Simulation summary

Crystal, System, Functional, Remark, Result
bare Mo(110), "O atom (in CH3O; bonded to C, and to 3 Mo of the surface) of reacted MeOH (split into CH3O (on Mo) and H (on Mo)), coverage 0.89 per nm²", r2SCAN+rVV10, other products may be lower, bond length d(O-C) 1.44 Å; minimum O–Mo bond distance to the substrate 2.11 Å; longest O–Mo bond length to the surface 2.21 Å; vertical offset Δz from the highest non-H atom of the pre-adsorption surface 1.4 Å
"HfO2(-111) (monoclinic, hydroxylated, 2.3 terminal OH nm⁻² + 2.3 bridging OH nm⁻²)", "O atom (bonded to C and Si, and to Hf of the surface) of intact adsorbed (3-aminopropyl)triethoxysilane, coverage 0.76 × 10¹⁴ cm⁻²", r2SCAN+rVV10, "partly dissociated, with a bond stretched by over 18%; a bond of the surface opens", bond length d(O-C) 1.43 Å; bond length d(O-Si) 1.94 Å; bond length between adsorbate O and surface Hf 2.07 Å; vertical offset Δz from the highest non-H atom of the pre-adsorption surface 0.5 Å
"Ir(111), with a quarter layer of O in fcc hollows (2×2)", "O atom (bonded to C and Al, and to Ir of the surface) of intact adsorbed AlMe2(OiPr), coverage 0.98 per nm²", r2SCAN+rVV10, "at best metastable, as a reacted form is lower", bond length d(O-C) 1.47 Å; bond length d(O-Al) 1.87 Å; bond length between adsorbate O and surface Ir 2.13 Å; vertical offset Δz from the highest non-H atom of the pre-adsorption surface 1.0 Å
"ZnO(0001) (wurtzite, hydroxylated, 5.6 bridging OH/nm²)", "O atom (bonded to C, and to Zn of the surface) of intact adsorbed acetic acid, coverage 0.92 × 10¹⁴ cm⁻²", r2SCAN+rVV10, "the slab has an unscreened polarization field; at best metastable, as a reacted form is lower; a bond of the surface opens", bond length d(O-C) 1.32 Å; bond length between adsorbate O and surface Zn 1.93 Å; vertical offset Δz from the highest non-H atom of the pre-adsorption surface 0.6 Å
clean a-InGaZnO4 slab, "O atom (bonded to C; one of 5 alike) of intact adsorbed Mo(CO)6, coverage 0.86 × 10¹⁴ cm⁻²", r2SCAN+rVV10, "one small patch, and a learned potential made the glass", bond length d(O-C) 1.14 Å; vertical offset Δz from the highest non-H atom of the pre-adsorption surface 4.4 Å
"(111)-oriented CoSi2 with a bare surface ending in the atomic planes Si, Co, Si", "O atom (in C5MoO5; bonded to C; one of 5 alike) of reacted Mo(CO)6 (split into C5MoO5 (on Co and Si) and CO (on Co)), coverage 0.91 × 10¹⁴ cm⁻²", r2SCAN+rVV10, other products may be lower, bond length d(O-C) 1.14 Å; vertical offset Δz from the highest non-H atom of the pre-adsorption surface 5.4 Å
bare RuAl (110) substrate, "O atom (bonded to C, and to Ru of the surface; one of 2 alike) of intact adsorbed CoCp(CO)2, coverage 1.00 × 10¹⁴ cm⁻²", r2SCAN+rVV10, -, bond length d(O-C) 1.24 Å; bond length between adsorbate O and surface Ru 2.25 Å; vertical offset Δz from the highest non-H atom of the pre-adsorption surface 2.2 Å
"SiO2(101) (α-cristobalite, single SiOH: 4.9 nm⁻²)", "O atom (bonded to C and Al; accepting an H bond from O; one of 2 alike) of intact adsorbed Al(OMe)3, coverage 0.61 × 10¹⁴ cm⁻²", r2SCAN+rVV10, -, bond length d(O-C) 1.42 Å; bond length d(O-Al) 1.73 Å; H···acceptor distance of the hydrogen bond accepted from O 1.76 Å; vertical offset Δz from the highest non-H atom of the pre-adsorption surface 1.2 Å
"Ru(0001), with a full layer of H in fcc hollows", "O atom (in C3H7O; bonded to C, and to 3 Ru of the surface) of reacted acetone (turned into C3H7O (with H from the slab, on Ru)), coverage 0.99 per nm²", r2SCAN+rVV10, other products may be lower, bond length d(O-C) 1.45 Å; minimum O–Ru bond distance to the substrate 2.13 Å; longest O–Ru bond length to the surface 2.17 Å; vertical offset Δz from the highest non-H atom of the pre-adsorption surface 1.5 Å
Si(100)-(2×1):H with H–Si–Si–H dimers, "O atom (in C3H6O2; bonded to C, and to Si of the surface) of reacted EtCOOH (inserted into a surface Si-Si bond), coverage 0.85 × 10¹⁴ cm⁻²", r2SCAN+rVV10, other products may be lower, bond length d(O-C) 1.41 Å; bond length between adsorbate O and surface Si 1.66 Å; vertical offset Δz from the highest non-H atom of the pre-adsorption surface 1.2 Å
amorphous Al2O3 surface with F at an areal density of 7.2 atoms/nm², "O atom (bonded to C, and to Al of the surface) of intact adsorbed acetic acid, coverage 0.90 × 10¹⁴ cm⁻²", r2SCAN+rVV10, "one small patch, and a learned potential made the glass; the surface is metastable, as it has a lower form", bond length d(O-C) 1.24 Å; bond length between adsorbate O and surface Al 1.87 Å; vertical offset Δz from the highest non-H atom of the pre-adsorption surface 0.1 Å
"hydroxylated monoclinic ZrO2(-111), with 4.5 bridging OH per nm²", "O atom (in CHO2; bonded to C, and to Zr of the surface; one of 2 alike) of reacted HCOOH (split into CHO2 (on Zr) and H (on O)), coverage 0.75 per nm²", r2SCAN+rVV10, other products may be lower, bond length d(O-C) 1.24 Å; bond length between adsorbate O and surface Zr 2.25 Å; vertical offset Δz from the highest non-H atom of the pre-adsorption surface 0.9 Å
bare Ta(110), "O atom (in C8H10O2Ru; bonded to C, and to 3 Ta of the surface; one of 2 alike) of the adsorbed product of the step Ru(dmbd)(CO)3 → Ru(dmbd)(CO)2* + CO* (dmbd = 2,3-dimethylbutadiene), coverage 0.81 per nm²", r2SCAN+rVV10, the product may have lower forms, bond length d(O-C) 1.39 Å; minimum O–Ta bond distance to the substrate 2.23 Å; longest O–Ta bond length to the surface 2.29 Å; vertical offset Δz from the highest non-H atom of the pre-adsorption surface 1.4 Å
bare W(110), "O atom (in C8H8O2Ru; bonded to C, and to W of the surface; one of 2 alike) of reacted tricarbonyl(1,3-cyclohexadiene)ruthenium (split into C8H8O2Ru (on W) and CO (on W)), coverage 0.88 per nm²", r2SCAN+rVV10, other products may be lower, bond length d(O-C) 1.33 Å; bond length between adsorbate O and surface W 2.04 Å; vertical offset Δz from the highest non-H atom of the pre-adsorption surface 2.1 Å
bare GaN (10-10) substrate, "O atom (bonded to C, and to Ga of the surface) of intact adsorbed acetic acid, coverage 1.01 × 10¹⁴ cm⁻²", r2SCAN+rVV10, "at best metastable, as a reacted form is lower", bond length d(O-C) 1.41 Å; bond length between adsorbate O and surface Ga 1.85 Å; vertical offset Δz from the highest non-H atom of the pre-adsorption surface 1.7 Å
amorphous Si3N4 slab terminated by NH2 (4.3 nm⁻²) and NH (4.3 nm⁻²), "O atom (bonded to C and Hf, and to Si of the surface) of intact adsorbed Hf(OMe)4, coverage 0.86 × 10¹⁴ cm⁻²", r2SCAN+rVV10, "one small patch, and a learned potential made the glass; the surface is metastable, as it has a lower form", bond length d(O-C) 1.41 Å; bond length d(O-Hf) 2.22 Å; bond length between adsorbate O and surface Si 1.83 Å; vertical offset Δz from the highest non-H atom of the pre-adsorption surface -0.1 Å
bare NiAl (110) substrate, "O atom (bonded to C; one of 4 alike) of intact adsorbed W(CO)6, coverage 1.08 × 10¹⁴ cm⁻²", r2SCAN+rVV10, "at best metastable, as a reacted form is lower", bond length d(O-C) 1.15 Å; vertical offset Δz from the highest non-H atom of the pre-adsorption surface 3.3 Å
gaseous propionic acid (EtCOOH), "O atom (bonded to C), molecule in vacuo", r2SCAN+rVV10, -, bond length d(O-C) 1.20 Å
"bare, unpassivated (001) surface of the C54 polymorph of TiSi2", "O atom (bonded to C, and to Ti of the surface) of intact adsorbed CoCp(CO)2, coverage 0.64 × 10¹⁴ cm⁻²", r2SCAN+rVV10, "the thin slab distorts; the surface is metastable, as it has a lower form; at best metastable, as a reacted form is lower; a bond of the surface opens", bond length d(O-C) 1.25 Å; bond length between adsorbate O and surface Ti 2.04 Å; vertical offset Δz from the highest non-H atom of the pre-adsorption surface 2.1 Å
bare Cu(111) slab, "O atom (in CO; bonded to C) of reacted W(CO)6 (split into C5O5W (on Cu) and CO (on Cu)), coverage 1.14 × 10¹⁴ cm⁻²", r2SCAN+rVV10, other products may be lower, bond length d(O-C) 1.16 Å; vertical offset Δz from the highest non-H atom of the pre-adsorption surface 2.6 Å
bare TiN(100), "O atom (bonded to C; 5.3 Å above the adsorbate-free surface's top heavy atom) of intact adsorbed Mo(CO)6, coverage 0.86 per nm²", r2SCAN+rVV10, -, bond length d(O-C) 1.14 Å
gaseous tricarbonyl(methylcyclopentadienyl)manganese (Mn(MeCp)(CO)3), "O atom (bonded to C; one of 3 alike), molecule in vacuo", r2SCAN+rVV10, -, bond length d(O-C) 1.15 Å
"gaseous tricarbonyl(2,3-dimethylbutadiene)ruthenium (Ru(dmbd)(CO)3)", "O atom (bonded to C; one of 3 alike), isolated molecule", r2SCAN+rVV10, -, bond length d(O-C) 1.15 Å